r2SCAN meta-GGA run on PtGaSi, (101) film, about 10 Å thick (on the ordered crystal's own axes), with Al for the outermost Ga finished: WF = 4.68 eV
DFT (PBEsol) run on Ir1 Ti1 Zn2(110) [F-43m, cubic], 8.6 Å film (remark: doubtful: the cells may differ in a second way, such as a distortion that only some of them made, so their differences needn't come from the stated change) finished: WF = 4.39 eV
r2SCAN meta-GGA run on In1 Si1 Te3, aluminum replacing silicon (Al_Si) in a sheet, 1 in 6 finished: WF = 5.62 eV
r2SCAN meta-GGA run on Mg3 Pd2 Rh1 Y3(10-10) [P-62m, hexagonal], 12.6 Å film finished: WF = 3.03 eV
MS-PBEl run on Hf1 Se1 Te1 [P2_1/m, monoclinic], free-standing 2D crystal, 2 layers finished: WF = 4.83 eV
r2SCAN meta-GGA run on Al8 In1(100) [I4/mmm, tetragonal], 8.8 Å film finished: WF = 3.84 eV
MS-PBEl run on Ag1 Mg2 Sr1, (001)-cut slab, about 13 Å thick finished: WF = 3.24 eV
HSE06 hybrid DFT run on Ga1 Ir2 Zn1(110) [P4/mmm, tetragonal], 12.7 Å film finished: WF = 4.96 eV
r2SCAN meta-GGA run on A15 Fe(001), 7.2 Å film finished: WF = 3.81 eV; vs experimental value: Fe (bcc, Im-3m): work function 4.68 eV (single crystal, (001) face)
BEEF-vdW run on Ag2Cu2TeO6, (010) film, about 9 Å thick (on the ordered crystal's own axes), with Co for the outermost Cu (remark: doubtful: the run may have ended in a false, metastable or unconverged electronic or spin state) finished: WF = 5.08 eV
HSE06 hybrid DFT run on Cu1 Ti4 Zn1, (110)-cut slab, about 10 Å thick, with Ag for the outermost Cu (remark: doubtful: the cells may be in different spin or electronic states, so their differences needn't come from the stated change) finished: WF = 3.86 eV
HSE06 hybrid DFT run on As2 Nb1 Rh1(001) [Pnma, orthorhombic], 12.7 Å film finished: WF = 4.57 eV
DFT (PBEsol) run on In3 Pt1 Sn2 Y3, (10-10)-cut slab, about 13 Å thick (on the ordered crystal's own axes), with Ge for the outermost Sn finished: WF = 3.34 eV
optB86b-vdW run on C5 Ta3 Zr2(001) [I4/mmm, tetragonal], 11.3 Å film (remark: doubtful) finished: WF = 3.20 eV
HSE06 hybrid DFT run on SrMgAg, (100) film, about 8 Å thick (on the ordered crystal's own axes), with Pt for the outermost Ag finished: WF = 3.26 eV
DFT (PBEsol) run on anti-post-perovskite V3PN(110), 11.7 Å film finished: WF = 3.94 eV
r²SCAN+D3(BJ) run on ordered HfSe0.5Te1.5 [Pm, monoclinic], free-standing 2D crystal, 2 layers finished: WF = 4.88 eV
DFT-LDA run on Cu2 Si2 Y1(100) [I4/mmm, tetragonal], 5.9 Å film finished: WF = 4.48 eV
HSE06 hybrid DFT run on Ba1 Cu8 P4(100) [P-1, triclinic], 10.1 Å film finished: WF = 4.81 eV
HSE12s run on InAuZrTe3, (010) film, about 8 Å thick (on the ordered crystal's own axes), with Tl for the outermost In finished: WF = 3.72 eV
r2SCAN meta-GGA run on Ba1 Ge2 Mn2(101) [I4/mmm, tetragonal], 7.7 Å film finished: WF = 3.51 eV
DFT (PBEsol) run on HfN [P63/mmc], (10-10) surface, 5.4 Å film (remark: doubtful) finished: WF = 3.87 eV; vs experimental value: HfN (Fm-3m): work function 3.7 eV
r²SCAN+rVV10 run on FeB-type HfSi(001) [Pnma, orthorhombic], 10.4 Å film finished: WF = 4.14 eV
HSE06 hybrid DFT run on CeSb [Fm-3m], (110) surface, 11.1 Å film (remark: doubtful) finished: WF = 3.65 eV
HSE12 run on Se8 Sn2 Ta1 Zr1 [P2/m, monoclinic], free-standing 2D crystal, 1 layer (remark: doubtful) finished: WF = 5.47 eV
r2SCAN meta-GGA run on Zr2Sn [Pnma], (001) surface, 13.7 Å film finished: WF = 3.23 eV
DFT (PBEsol) run on Sc2PtSn [P4/mmm], (110) surface, 6.9 Å film finished: WF = 3.79 eV
vdW-DF-cx run on Ga2 La2 Mg1, (100)-cut slab, about 8 Å thick (on the ordered crystal's own axes), with Si for the outermost Ga finished: WF = 2.69 eV
HSE06 hybrid DFT run on Pb4 S1 Se4 Sn1(010) [C2/m, monoclinic], 6.4 Å film finished: WF = 3.85 eV
HSE06 hybrid DFT run on Pt2 Sr1 Zr1(110) [P4/mmm, tetragonal], 9.6 Å film finished: WF = 2.98 eV
HSE06 hybrid DFT run on Pd1 Ta3(100) [Cmmm, orthorhombic], 6.9 Å film finished: WF = 4.11 eV
DFT (PBEsol) run on Co4 Fe1 Ir1(110) [Pmmm, orthorhombic], 4.1 Å film (remark: not the ground state) finished: WF = 5.21 eV